Calculated properties

Compound	Symmetry	Method	Result
rhombohedral Mn7W6	R-3m	r2SCAN	average Bader volume of W 16.6 Å³; average Bader volume of Mn 11.3 Å³
orthorhombic BaGa3Pt5	Cmcm	r2SCAN	L* 79; redness (a*) -1; b* (CIELAB color) 2; chroma in the CIE L*a*b* colour space 2
monoclinic CrGa2InS6	C2/c	r2SCAN	m_h* normal to the bc plane 0.98 m0; m*_h,b 3.1 m0; hole effective mass along [001] 4.8 m0
cubic Ga2Gd3Ni6	Im-3m	r2SCAN	rigidity modulus 54.8 GPa; Young's modulus (Y) 141 GPa; Poisson ratio 0.28; D_calc 9.13 g/cc; K 108 GPa; universal anisotropy index A^U 0.47
monoclinic AlO8Pt3Rb	Cm	r2SCAN	theoretical bandgap energy 1.5 eV
hexagonal AlB6Ta2	P6/mmm	r2SCAN	volume per atom 9 Å^3/atom
trigonal Ba3O9Ru2Zn	P-3m1	r2SCAN	elastic modulus c11 263 GPa; elastic modulus c12 102 GPa; elastic modulus c13 87.4 GPa; elastic modulus c33 275 GPa; elastic modulus c44 63.2 GPa; elastic modulus c14 19.7 GPa
monoclinic Ac2NiO6Sc	C2/m	r2SCAN+U	Sc quadrupolar coupling magnitude 13.9 MHz; highest nuclear quadrupole resonance frequency of scandium 2.94 MHz; principal EFG component V_zz at the Ac site 12.1 ×10²¹ V/m²; η of the EFG at Ac 0.74
K3Zn4F12	Im-3m	r2SCAN	principal EFG component V_zz at the K site 0.25 ×10²¹ V/m²; η of the EFG at K 0.00; K quadrupolar coupling magnitude 0.370 MHz; highest nuclear quadrupole resonance frequency of potassium 0.185 MHz; principal EFG component V_zz at the Zn site 0.39 ×10²¹ V/m²; η of the EFG at Zn 0.00
LaYS2	R-3m	r2SCAN	N_5d(E_F) of La in states/(eV·La atom) 0.82; N_4f(E_F) of La in states/(eV·La atom) 0.22; N_4d(E_F) of Y in states/(eV·Y atom) 0.59; N_3p(E_F) of S in states/(eV·S atom) 0.070
trigonal ordered Zr0.75Ti0.25Zn2	P3m1	r2SCAN	per-atom electron population of the occupied Zr(4d) states 3.6; E_F-referenced center of mass of the occupied Zr 4d partial DOS -1.66 eV; per-atom electron population of the occupied Ti(3d) states 3.1; E_F-referenced center of mass of the occupied Ti 3d partial DOS -1.15 eV; per-atom electron population of the occupied Zn(3d) states 9.9; E_F-referenced center of mass of the occupied Zn 3d partial DOS -7.40 eV
monoclinic FeLaO6SnZn	Pc	r2SCAN+U	per-atom electron population of the occupied Fe(3d) states 5.6; Fe 3d-band center vs. VBM (occupied states) -5.41 eV; per-atom electron population of the occupied Sn(5s) states 0.6; Sn 5s-band center vs. VBM (occupied states) -6.49 eV; per-atom electron population of the occupied Sn(5p) states 0.9; Sn 5p-band center vs. VBM (occupied states) -3.81 eV
orthorhombic PtZnZr2	Amm2	r2SCAN	elastic modulus c44 21.1 GPa; elastic modulus c55 79.3 GPa; elastic modulus c66 89.6 GPa
cubic CdI8Na6	Fm-3m	r2SCAN+rVV10	effective mass of electrons 0.46 m0
orthorhombic Ge6Sr7	Pnma	r2SCAN	formation energy per atom -0.7 eV/atom
triclinic C24H24N10O8Zn	P-1	r2SCAN+rVV10	average Bader volume of Zn 9.1 Å³; average Bader volume of C 10.1 Å³; average Bader volume of O 15.3 Å³; average Bader volume of N 12.7 Å³; average Bader volume of H 5.3 Å³
MgMnUO6	P42nm	r2SCAN+U	saturation magnetic polarisation J_s 0.34 T
tetragonal PtSe4Sn5	I4/mmm	r2SCAN+rVV10	E_F-referenced center of mass of the occupied Se 4p partial DOS -3.69 eV
triclinic TaH6C2O2Br3	P-1	HSE06	theoretical bandgap energy 3.6 eV
spinel Ge3Li2NiO8	-	r2SCAN+U	bulk modulus K 148 GPa
monoclinic C20H14Br2	P2_1/c	r2SCAN+rVV10	per-atom electron population of the occupied C(2p) states 3.1; per-atom electron population of the occupied H(1s) states 0.7; H 1s-band center vs. VBM (occupied states) -5.84 eV; per-atom electron population of the occupied Br(4p) states 5.1; Br 4p-band center vs. VBM (occupied states) -2.98 eV
cubic AlHfIrV	F-43m	r2SCAN	per-atom electron population of the occupied Hf(5d) states 3.2; Hf 5d-band center vs. VBM (occupied states) -2.94 eV; per-atom electron population of the occupied V(3d) states 3.9; V 3d-band center vs. VBM (occupied states) -1.79 eV; per-atom electron population of the occupied Ir(5d) states 8.0; Ir 5d-band center vs. VBM (occupied states) -3.44 eV
monoclinic C18H16N2S2	P2_1/c	r2SCAN+rVV10	density of states effective mass for electrons 5.7 m0; effective DOS N_c (T = 300 K) 3.4e+20 cm⁻³; CB1–CB2 separation 0.00 eV; hole effective mass m_p* 6.3 m0; hole density-of-states effective mass 6.8 m0; effective density of states in the valence band at 300 K 4.4e+20 cm⁻³
triclinic CuO8Se2Sr	P-1	r2SCAN shifted to the HSE06 gap	optical absorption edge at 1 μm⁻¹ (direct transitions only) 4.26 eV; theoretical absorption threshold measured from the band-gap energy 0.06 eV; optical absorption edge at 10 μm⁻¹ (direct transitions only) 5.76 eV; direct-transition absorption coefficient α(589 nm) 0.00 per μm; theoretical maximum power conversion efficiency of a 0.5 μm thick solar cell from direct absorption 0.0 %